At the r²SCAN level, BaPb(BO3)2 (space group R-3) shows an elastic stiffness constant C11 of 182 GPa, an elastic stiffness constant C12 of 76.6 GPa, an elastic stiffness constant C13 of 72.0 GPa, an elastic stiffness constant C33 of 102 GPa, an elastic stiffness constant C44 of 31.8 GPa and an elastic stiffness constant C14 of 14.2 GPa.
At the r2SCAN+rVV10 level, C8H8Cl4N4Zn (space group Cmcm) shows a shear modulus of 7.2 GPa, a modulus of elasticity of 19.2 GPa, a negative ratio of transverse to axial strain of 0.34, a theoretical density of 2.06 g cm⁻³, a bulk modulus of 19.0 GPa and a universal anisotropy index A^U of 1.9.